DFT results

formula  space group  case  theory  remark  substitutional energy [eV]
InGaTe2  No. 166  Cd_In center, 1 in every 13 substituted  GGA-PBE  doubtful: it includes the strain energy of another functional's geometry  -0.03
chalcopyrite BeGeP2  -  B_Be center, 1 in every 8 substituted  MACE-MPA-0 (machine-learned potential)  -  1.02
alpha-Si3N4  -  C_N center (site 4 of 4), 1 in every 16 substituted  GGA-PBEsol  -  4.13
chalcostibite CuSbS2  -  Sn_Sb center, 1 in every 8 substituted  LDA  doubtful: it includes the strain energy of another functional's geometry  -0.15
zinc-blende CdO  -  Ga_Cd center, 1 in every 16 substituted  PBEsol+D3  doubtful: it includes the strain energy of another functional's geometry  -2.75
Pb3Sn2S5  No. 12  Se_S center (site 1 of 3), 1 in every 15 substituted  GGA-PBEsol  doubtful: the k-mesh, or the interpolation on it, may be too coarse  0.03
Hf3Ta3BC5  P1  O substituting for C (site 1 of 5), 1 in 15  r²SCAN  doubtful: it includes the strain energy of another functional's geometry  -2.86
MoTaS2Se2  No. 187  I_S center, 1 in every 8 substituted  PET-OMat-S (machine-learned potential)  doubtful: it includes the strain energy of another functional's geometry  0.62
HfSn3S2Se6  P3m1  P substituting for Se (site 3 of 6), 1 in 18  PBE+D3(BJ)  -  2.06
rutile TiO2  P42/mnm  Nb substituting for Ti, 1 in 8  GGA-PBE  -  1.26
Sn2Ge3Si3  No. 1  P_Ge center (site 2 of 6), 1 in every 12 substituted  PET-OMAD-S (machine-learned potential)  -  0.21
Si3C2Ge  No. 4  B_C center (site 1 of 2), 1 in every 8 substituted  PET-OMat-S (machine-learned potential)  -  0.26